First-principles data

Formula; Symmetry; Functional; Result
BaRh₂In; #194; r2SCAN; "nearest neighbours (Rh–In) 2.69 Å; nearest neighbours (Ba–Rh) 2.97 Å"
PtCu₂Au; #123; r2SCAN; "nearest neighbours (Cu–Au) 2.66 Å; nearest neighbours (Pt–Cu) 2.66 Å"